First-principles data

- Si2Cl6 adsorbed on Si-terminated PtSi(011) (axes b < a < c) precovered with 3.8 PF3 per nm², simulation cell of 1.58 nm² in the surface plane: rev-vdW-DF2 (remark: the layer has a lower arrangement that the search missed) largest Cl-Si bond length inside the adsorbate 2.06 Å, adsorbate Si–Si bond length 2.34 Å
- Rh(111) (clean surface), N atom (bonded to 2 H and C, and to Rh of the surface) of intact adsorbed tBuNH2, θ = 1.01 nm⁻²: PBEsol ΔSCF on r2SCAN+rVV10 geometries (remark: its lab check passed, but had no case like this) N 1s BE (vs. EF, one-point calibration to experiment) 399.52 eV
- wurtzite aluminum nitride (#186), Cr replacing Al (Cr_Al), charge 0, spin 3/2, about Cs symmetry, nucleus: Al with 4 N at 1.88 to 1.90 Å, 3.13 Å from the atom with the most spin, mean of 2 alike: r2SCAN on HSE06 geometries (remark: the isotropic part lacks core polarization) ²⁷Al isotropic hyperfine coupling constant 9.90 MHz, ²⁷Al dipolar hyperfine coupling b (A∥ = a_iso + 2b) 0.78 MHz
- Al3Ti (I4/mmm), free-standing 1.83 nm thick (112) film, D022 structure, 8 atomic layers: RPBE on rescaled r2SCAN geometries (remark: not checked against measurements) E − E_bulk per atom at 0 K 0.152 eV/atom, (E − E_bulk)/A at 0 K (A the nominal surface area) 1.38 J/m²
- the reaction MoOBr* → MoBr* + O* on Si-terminated Mo3Si(110) precovered with 17.7 Si per nm², 1.35 nm² cell: harmonic transition-state theory on rev-vdW-DF2 (remark: this method missed its lab check on clean surfaces' barriers; the surface itself rearranges; an adsorbed state may be short-lived; the saddle has no imaginary mode on a rigid slab; the search may have missed a lower arrangement of the layer) common logarithm of the rate constant of the back reaction in s⁻¹ per site, at 300 °C and unit coverages 0.1
- transition state for B diffusion into Cu(100), B coverage 1.7 atoms/nm², between the most stable surface site and the most stable subsurface site up to 2.15 Å deep: rev-vdW-DF2 B height above the topmost atoms of the clean surface -0.27 Å, d_min(B–Cu) 1.92 Å, Bader net atomic charge Q(B) -0.15 e
- intermetallic CuZn (#221), stretched along [111], otherwise unconstrained: r²SCAN deformation energy ΔE at 1% strain in tension 1.0 meV per atom, deformation energy ΔE at 2.5% strain in tension 5.8 meV per atom
- amorphous phase of In-Ga-Zn-O with 2:1:2 cation stoichiometry, O atom (bonded to 2 In and 1 Ga; 3.64 Å from the defect) at an O vacancy (charge 0; the missing O was bonded to 1 In, 1 Ga and 1 Zn; nearest metals Ga at 1.7 Å, Zn at 1.8 Å, Zn at 2.6 Å, In at 2.9 Å and Ga at 3.7 Å): r²SCAN (remark: such values missed their lab check; a learned potential made the glass) ¹⁷O QCC (C_Q) 5.75 MHz, electric field gradient asymmetry parameter 0.29
- Hf-for-Ti substitution in amorphous Ti35Al15N50, avg. over sites: r²SCAN (remark: not checked against measurements; a learned potential made the glass) E_sub (vs. bulk Hf and bulk Ti) 0.00 eV
- amorphous In-Ga oxide (In:Ga = 1:2), O atom (of a hydroxyl; neighbours In at 2.14 Å (which has 5 O), In at 2.30 Å (5 O), Ga at 2.34 Å (6 O); H at 0.998 Å; 1.0 Å from the defect) at interstitial H (charge -1; as a hydroxyl; nearest metals In at 2.5 Å, In at 2.5 Å, In at 2.5 Å, Ga at 2.9 Å and Ga at 3.1 Å): HSE06 on r2SCAN geometries (remark: such values missed their lab check; a learned potential made the glass; metals trap two of the electrons, and in HSE06 such forms are almost never as stable as charge +1; includes a lasting rearrangement of the glass; the sign means little, as η is near 1) ¹⁷O QCC (C_Q) 4.31 MHz, electric field gradient asymmetry parameter 0.73
- Ag_i in amorphous HfO2, q = 0, mean over supercells: r²SCAN (remark: a learned potential made the glass; charge or spin leaves the guest in some cells) Bader atomic charge of Ag at the TS of the hop 0.34 e, net spin moment at the transition state of migration 1 μB, distance from Ag to its nearest atom at the transition state of migration 2.16 Å, deformation energy of the glass at the diffusion transition state 2.63 eV
- product complex of the gas-phase protolysis Mo(CH2CHCH2)Cp(CO)2 + CH3CH(CH3)OH → Mo(CH3CH(CH3)O)Cp(CO)2 + CH3CHCH2, total electron spin 0: PW6B95-D3(BJ)//ωB97X-D3(BJ) (remark: not checked against measurements) enthalpy relative to the separated reactants at 298 K 10.3 kJ/mol
- yttrium- and germanium-doped Pca2_1 HfO2 with the two dopants on 12.5% and 6.25% of the cation sites respectively and 3.12% of the O sites vacant for charge compensation, 0 GPa, Hf26Y4Ge2O62 quasirandom supercell, single configuration: r2SCAN+rVV10 mean static dielectric constant at fixed strain 22.4, static k value along the long a-axis at fixed strain 19.0, low-frequency dielectric constant along [010], clamped cell 22.6, clamped static relative permittivity along the polar axis c 25.7
- bixbyite indium oxide, Mg–Mg defect pair (Mg_In–Mg_In), charge state 0, at the In site coordinated by 6 O at 2.13–2.23 Å: r²SCAN Bader partial charge q on one oxygen atom lying 1.1 Å from the defect center -1.42 e, Bader partial charge q on one oxygen atom lying 2.0 Å from the defect center -0.76 e, Bader partial charge q on one oxygen atom lying 2.6 Å from the defect center -1.33 e, Bader partial charge q on one indium atom lying 2.7 Å from the defect center 1.92 e, average net Bader charge of 2 oxygen atoms at a distance of 2.8 Å from the defect centre -1.33 e, average net Bader charge of 2 oxygen atoms at a distance of 3.0 Å from the defect centre -1.33 e
- aqueous equilibrium [Ni(C2H3O2)2(H2O)3] + C2H3O2⁻ ⇌ [Ni(C2H3O2)3(H2O)3]⁻, ligand, in any protonation state: acetate: ωB97M-V/SMD//B3LYP-D4 with no outer waters (remark: this method missed its lab check; the method's mean absolute error on like measurements is 9.3 log units) lg K for complex formation at 25 °C 3.5, standard-state reaction Gibbs free energy (25 °C) -19.9 kJ/mol
- aqueous [Hf(C2O4)3(H2O)2]²⁻, square antiprismatic, singlet, ligand bound by 6 carboxyl O; ligand, in any protonation state: oxalate: B3LYP-D4/C-PCM with no outer waters bond distance d(O–H) for the H with the most positive atomic charge 0.971 Å, E_ZPE 338.3 kJ/mol, CN(Hf) 8
- HfC (Fm-3m), Ru on Hf's site: RPBE on r2SCAN geometries (remark: not checked against measurements) solution energy of Ru relative to bulk Ru and bulk Hf 4.05 eV
- WC (P-6m2), Ar trapped at a vacancy of W, Ar next to 6 C and 7 W, including the vacancy's formation, Ar taken from Ar gas, removed W referred to the pure element: RPBE on rescaled r2SCAN geometries (remark: not checked against measurements) solution energy without ZPE correction 13.84 eV, solution energy including r2SCAN zero-point energy 13.88 eV
- wz-AlN:Li,V with 8.33% Li and 8.33% V as percentages of all cation sites, cell relaxed to zero stress, single Al40Li4V4N48 SQS, lowest-energy polarization inversion path found with no imposed uniformity, 48 f.u.: r2SCAN+rVV10 (remark: not checked against measurements; a structure has almost no gap, so the k-mesh may be too coarse; a structure wasn't relaxed in its final electronic state; an electronic state is unsure) energy barrier for polarization reversal 66.1 meV per formula unit
- cubic BN (F-43m) with Be on 3.12% of the B sites (2.7×10²¹ cm⁻³), periodic array of neutral dopants, at the undoped r2SCAN lattice, no spin-orbit coupling: HSE06 on r2SCAN geometries (remark: not checked against measurements) valence band maximum relative to the Fermi level in the undoped crystal with the same hole density and a uniform neutralising background 0.348 eV
- zinc-blende AlAs (F-43m), C on As's site next to interstitial H, charge -2, C2v symmetry, local vibrational mode: the 6th highest of 14: r²SCAN mode kinetic energy fraction on the defect C 0.79, KE(Al)/KE(mode) for Al at 1.79 Å from defect H (higher ratio of 2 such atoms) 0.09, KE(Al)/KE(mode) for Al at 1.79 Å from defect H (lower ratio of 2 such atoms) 0.09, angular deviation from ⟨110⟩ of the motion of the carbon atom in the defect 0 degrees
- the aqueous cleavage of the Si-N bond of Si(NHSiH3)2(NH2)-NHSiH3 (a cluster model of silicon nitride) by water (helped by NH3), 3 further explicit waters, etchant at 1 mol/L, associative path: ωB97M-V/C-PCM//B3LYP-D4 (remark: this method missed its lab check; in ωB97M-V/SMD it lies below a neighboring minimum, so is no barrier from that side) G_rel of the 4th TS (H transfer, 25 °C, zero at separated reactants) 67.4 kJ/mol
- HfH(cyclo[CCHCHCHCH])Cp(NH)Cl adsorbed on Hf/N-terminated HfN(100): r2SCAN+rVV10//rev-vdW-DF2 (remark: the same calculation in rev-vdW-DF2 missed its lab check; some starts fell apart, so it may be short-lived) formation energy referenced to solid Hf and gas-phase CH4, HCl, NH3 and H2 3.88 eV
- amorphous SiO2 surface with 4.1 OH groups per nm², band of the Si-O stretch of O bonded to Hf and Si (mixed with the bend of OH bonded to Hf and Si; Si-O stretch of OH bonded to Si; the lower in wavenumber of 2 such; one mode per cell) at the reacting site before the step O-H* + (O)2HfCl2* → (O)3HfCl* + HCl (earlier: HfCl4 binds at O-H and loses Cl as HCl, then the grafted group loses Cl as HCl to another O-H), lateral cell size 1.5 nm²: GGA-PBEsol (remark: one small patch, and a learned potential made the glass) average length of the stretching bonds 1.614 Å
- gaseous Ru(NH2)2Cl2(CO)2: r2SCAN-D4//ωB97X-D3(BJ) triplet energy relative to the singlet state 46.3 kJ/mol
- hafnium oxide (#29), Mg–vacancy defect pair (Mg_Hf–Va_O), charge -1, spin 1/2, on the O site with 3 Hf at a mean 2.10 Å, about C1 symmetry, nucleus: Hf with 7 O at 2.04 to 2.27 Å, 3.52 Å from the atom with the most spin: PBEsol on HSE06 geometries (remark: hardly checked against measurements for such a metal; the electron may be partly the host's own; the orbital term is left out, and may be large; the isotropic part lacks core polarization) ¹⁷⁷Hf Fermi contact hyperfine interaction 25.6 MHz, dipolar ¹⁷⁷Hf hyperfine coupling constant T (A∥ = a_iso + 2T) 0.59 MHz
- the reaction cyclo[C(CH2O)CHCHCHCH]* → cyclo[C(CH2)CHCHCHCH]* + O* on Pt(111): r2SCAN+rVV10//rev-vdW-DF2 (remark: not checked against measurements) reaction energy with each species adsorbed separately -0.59 eV
- amorphous Ga-Zn oxide (Ga:Zn = 2:1), O atom (neighbours Ga at 1.87 Å (which has 4 O), Ga at 1.93 Å (3 O), Zn at 2.09 Å (5 O), Zn at 2.16 Å (4 O); 2.83 Å from the defect) at an O vacancy (charge +1; the missing O was bonded to 2 Ga and 1 Zn; nearest metals Ga at 1.9 Å, Zn at 2.2 Å, Ga at 2.7 Å, Ga at 3.1 Å and Ga at 3.3 Å): LAK on r2SCAN geometries (remark: not checked against measurements; a learned potential made the glass; this form is never the stable one in HSE06) contact hyperfine parameter for O-17 -68.0 MHz, smallest-magnitude ¹⁷O A-tensor principal component -58.0 MHz, intermediate-magnitude principal component of the oxygen-17 hyperfine interaction -58.1 MHz, ¹⁷O hyperfine principal value (largest in magnitude) -87.7 MHz
- Ge(111) with a full monolayer of H in on-top sites, band of the antisymmetric N-C stretch of CH3 bonded to N (3 modes per cell) at the reacting site after the step Ge-H* + Hf(NMe2)4 → Ge-Hf(NMe2)3* + HNMe2, lateral cell size 1.2 nm²: rev-vdW-DF2 (remark: the product may have lower forms) intensity-weighted mean harmonic frequency 1144 1/cm
- Ni(CH2CHCH2)2* → Ni(CH2CHCH2)(CH2CHCH)* + H* on the Ni-terminated (100) surface of δ-Ni2Si (b < a < c setting) with 6.7 CH3/nm² preadsorbed, simulation cell of 1.05 nm² in the surface plane: harmonic transition-state theory on optB88-vdW//rev-vdW-DF2 (remark: the same calculation in rev-vdW-DF2 missed its lab check on clean surfaces' barriers; the surface itself rearranges; the layer rearranges into a higher form than its reference, and a lower one may exist; getting through the layer probably has a higher barrier; may be too fast, as any rise to the separated fragments isn't counted) log10(kf/s⁻¹) at 200 °C 3.8, log10(kf/s⁻¹) at 300 °C 5.2, log10(kf/s⁻¹) at 400 °C 6.1, log10 of the reactive sticking coefficient at 300 °C, neglecting site blocking by the layer -5.9
- dissociation of adsorbed SiH into adsorbed H and Si on Ru(0001) with 11.8 preadsorbed F atoms per nm², simulation cell of 1.02 nm² in the surface plane: RPBE//rev-vdW-DF2 (remark: not checked against measurements; an adsorbed state may be short-lived) reaction energy with each species adsorbed separately 0.05 eV
- gallium aluminum arsenide Ga7AlAs8 (#216), interstitial Mg atom (Mg_i), ordered alloy: HSE06 + a hydrogenic model with r2SCAN's band mass (remark: a lower state may be missing; spin-orbit coupling matters here, and is left out; this method missed its lab check) (2+/+) charge transition level above the VBM 1.46 eV, (2+/+) charge transition level below the CBM 0.03 eV, (+/0) charge transition level above the VBM 1.48 eV, (+/0) charge transition level below the CBM 0.00 eV